DFT results

r2SCAN+rVV10 predicts that Cs2CdSnSe4 (I-42m, no. 121) has a first-neighbor distance r(Sn–Se) of 2.56 Å, a first-neighbor distance r(Cd–Se) of 2.71 Å and a first-neighbor distance r(Cs–Cs) of 3.57 Å. r2SCAN+U predicts that ferberite (FeWO4) (P2/c) has a first-neighbor distance r(W–O) of 1.79 Å and a first-neighbor distance r(Fe–O) of 2.08 Å. r2SCAN+U gives SrCuW2O8 (P-1, no. 2) a first-neighbor distance r(W–O) of 1.75 Å, a first-neighbor distance r(Cu–O) of 1.90 Å and a first-neighbor distance r(Sr–O) of 2.44 Å. DFT-r2SCAN predicts that Ba8Pt4Ag (Cm, no. 8) has a first-neighbor distance r(Ba–Pt) of 3.10 Å and a first-neighbor distance r(Ba–Ag) of 3.53 Å.